Calculated properties

When intermetallic PdTlPb2 (No. 64) is calculated with r²SCAN, the calculated band gap is 0.00 eV. When cesium zirconate (No. 63) is calculated with r²SCAN, the calculated band gap is 4.44 eV. We ran r²SCAN on CsTlHfO3 (Ama2) and found that its calculated band gap is 3.28 eV. When Na2ZrCl6 (P21/c) is calculated with HSE06, the calculated band gap is 4.90 eV. When ZnGaBS4 (No. 82) is calculated with HSEsol, the calculated band gap is 3.04 eV. We ran r²SCAN on CsNaCu6S4 (C2/m) and found that its calculated band gap is 0.81 eV. We ran r2SCAN+U on the calcium lanthanum vanadium oxide CaLa2VO6 (No. 14) and found that its calculated band gap is 1.19 eV. When Cs2Co3O6 (P1) is calculated with r2SCAN+U, the calculated band gap is 1.24 eV. When the rubidium gold zinc arsenide Rb2Au2ZnAs2 (No. 12) (start: HSE06) is calculated with GW (G0W0@HSE06), the calculated band gap is 2.99 eV. We ran HSE06 on the calcium tungsten molybdenum oxide CaWMoO7 (No. 28) and found that its calculated band gap is 5.17 eV. We ran HSE06 on MgTh2N3I (No. 164) and found that its calculated band gap is 2.67 eV. We ran HSE06 on Rb3Pt2Sc3S10 (Cm) and found that its calculated band gap is 1.74 eV.